When a Si atom occupying a vanadium lattice site (Si_{V}) in monoclinic O₉Se₂V₂ in P2₁/c (Wyckoff position 4e at (0.04, 0.17, 0.43)) is calculated with r²SCAN+rVV10 with HSE06 band edges (remark: further charges may be stable), the zero-phonon line (ZPL) for electron capture at q = 0 is 2.03 eV, the relaxation energy E_rel (electron capture, initial charge 0) is 1.00 eV, the ⟨ħω⟩ (e⁻ capture, initial q = 0) is 67 meV, the Huang–Rhys factor S (lower bound, electron capture, q = 0) is 15.0, the classical electron capture barrier ΔEb (initial charge 0) is 0.26 eV and the emission peak energy for radiative electron capture in charge state 0 is 1.03 eV.